Calculated properties

Na₂TiF₆ (space group P3̄1m) by DFT-HSE06 -> computed maximum bandgap in the neighbourhood of the Fermi energy 7.165 eV, computed gap between the highest occupied and lowest unoccupied levels 7.165 eV
double perovskite Sc₂MnNiO₆, (010) surface plane, 8.0 Å film by HISS (remark: not the ground state) -> ionization energy 7.5 eV
Mn₃Fe₄ (space group C2/m) by PBEsol+DMFT -> computed band-gap energy 0.0 eV
SbSeO (space group C2) by HSE06+D3(BJ) -> computed minimum vertical band gap 1.803 eV, hole eff. mass (directional harmonic avg.) 0.628 mₑ
MgI₂ (space group P3m1), Se-for-I substitution (site 3 of 6), 1 in 24 by r2SCAN+D3(BJ) -> unit cell dimension a 4.156 Å, lattice constant c 20.61 Å, mean dopant-site bond length (CN = 3) 2.649 Å, change in cell volume per atom -0.514 %
ZrSc₃Co₈Al₄ (space group Pm3̄m) by DFT-HSE06 (remark: doubtful) -> volume 15 A^3/atom
Ga2STe2 (space group Imm2) by HSEsol+SOC -> computed minimum vertical band gap 2.098 eV
Bi₃SbS₂Se₂Te₂ (space group Cm) by SevenNet-0 (machine-learned potential) (remark: doubtful: it includes the strain energy of another functional's geometry) -> formation energy -0.3 eV per atom
Sr₂IrAuC (space group P4/mmm), Si-for-C substitution, 1 in 6 by DFT-HSE06 -> N(E) within ~0.4 eV of EF 0.288 states/eV per atom
Sr₂InAs₂ (space group Cmc2₁), (100) surface plane, 6.5 Å film by DFT-r2SCAN -> N(E) within ~0.2 eV of EF 0.275 states/eV per atom
Pd₇Ni₅ (space group C2/m), (100) surface plane, 10.9 Å film by DFT-r2SCAN -> workfunction 4.8 eV
YSi₃ (space group I4/mmm) by DFT-PBEsol -> N(E) within ~0.4 eV of EF 0.374 states/eV per atom
In₃Ga₂P₄Sb (space group P1), neutral antisite Ga on the In sublattice (site 1 of 3), 40-atom cell, from the pure elements by mBEEF (remark: doubtful: it includes the strain energy of another functional's geometry) -> defect formation energy -0.1 eV
HgGaTeI, Cd-for-Ga substitution in a sheet, 1 in 9 by SCAN+rVV10 (remark: doubtful) -> E_vac − E_CBM 5.2 eV
AlPS4 (space group C2/m), neutral P interstitial, 48-atom cell by BLYP+D3 -> computed gap between the highest occupied and lowest unoccupied levels 0.459 eV
NbVSi (space group Pnma), (001) surface plane, 7.9 Å film by DFT-r2SCAN -> mean nearest-neighbour distance 2.492 Å, geometric slab thickness excluding atomic radii 6.253 Å, separation of the closest pair of atoms 2.439 Å
Mn2CoSb (space group F-43m), neutral Sb-on-Co antisite, 32-atom cell by DFT-PBEsol (remark: doubtful) -> N(E) within ~0.4 eV of EF 0.749 states/eV per atom, spin polarization P close to the Fermi level 59.43 %, total spin magnetic moment of the cell 34 μ_B, maximum local spin moment 3.037 μ_B
half-Heusler TiIrAs (space group F-43m), (110) surface, 10.4 Å film by HISS+SOC -> computed band-gap energy 0.6 eV
FePt2Ni5 (space group Cmmm), neutral O interstitial, 32-atom cell, from the pure elements by DFT-r2SCAN -> defect formation energy -0.6 eV
Co2AlSiGe (space group Cm) by DFT-r2SCAN -> crystallographic density Dx 6.483 g/cm^3, mean nearest-neighbour distance 2.323 Å, average distance between Si and its 11 nearest neighbours 2.572 Å, average distance between Ge and its 11 nearest neighbours 2.598 Å
In₂GaAl₂As₅ (space group I4̄m2), Hg-for-Al substitution, 1 in 6 by r2SCAN+D3(BJ)-ATM -> energy of substitution 2.1 eV
Hf₂PdGe₂ (space group P4/mbm), (100) surface plane, 13.1 Å film by r2SCAN+SOC -> workfunction 3.6 eV
NbMo₄, (010)-cut slab, about 9 Å thick ({110} on the underlying cubic axes) by DFT (LDA) -> workfunction 4.4 eV
MgHf₂Ir₃ (space group P4/mmm), (110) surface plane, 4.4 Å film by DFT-PBEsol -> computed band-gap energy 0.0 eV
MgHg₂S₃ (space group Cmc2₁) by PET-MAD-S 1.6 (machine-learned potential) -> GH 15.95 GPa, Hill Young's modulus EH 43.65 GPa, highest phonon frequency at q = 0 for the cell used in the calculation 345.1 cm⁻¹, ν (Hill average) 0.368, longitudinal wave velocity of the polycrystalline aggregate 3.639 km/s, transverse elastic wave velocity in the polycrystal 1.661 km/s
TiTa6W5 (space group Immm), (001) surface, 6.8 Å film by EAM (force field) -> surface energy 2.3 J m-2
Pt₅PdZn₂ (space group Pbam), neutral vacant Pt site (site 2 of 3), 32-atom cell by DFT-r2SCAN -> average outward displacement of the defect's nearest neighbors -0.057 Å, displacement d_max of the most displaced host atom 0.091 Å
La2ScPdO6 (space group C2/m), N substituting for O (4-fold site), 1 in 18 by DFT-HSE06 (remark: doubtful: the cells may differ in a second way, such as a distortion that only some of them made, so their differences needn't come from the stated change) -> N(E) within ~0.4 eV of EF 0.005 states/eV per atom
YAlCO (space group R3̄m), As-for-C substitution, 1 in 8 by optB86b-vdW (remark: doubtful: it includes the strain energy of another functional's geometry) -> energy of substitution -0.4 eV
In₂Ga₂As₃Sb (space group Cm), (010) surface plane, 4.2 Å film by DFT-PBEsol -> E_vac − E_CBM 3.7 eV
GaAlP2 (space group P3m1), neutral H interstitial, 36-atom cell, from the pure elements by DFT-r2SCAN -> defect formation energy 2.1 eV
CsRbOsO₄ (space group I4̄), (100) surface plane, 16.6 Å film by DFT-HSE06 -> surface energy 0.2 J m-2